First-principles data

According to r²SCAN+rVV10, O2 adsorbed on InP(100)-(2×2), ending in P dimers with one H each (coverage 0.72 per nm², intact) (remark: a bond of the surface opens) has a shortest interfacial O-In bond, adsorbate O to substrate In of 2.24 Å, a shortest interfacial O-P bond, adsorbate O to substrate P of 1.66 Å and a largest adsorption-induced change in O-O bond length of 0.300 Å.